Computed values

Task: estimate the r2SCAN+rVV10 result for the band of the bend of CH bonded to two C and Ru (mixed with the C-C stretch of CH bonded to two C and Ru; the 3rd highest in wavenumber of 5 such; 2 modes per cell) at the reacting site after the step O-H* + RuCp2 → O-Ru(C5H5)* + CpH on α-cristobalite SiO2(101) surface with 4.9 single silanol groups per nm² (lateral cell size 1.6 nm²) (remark: the product may have lower forms).
Answer: contribution of the assigned motion to the band 80 %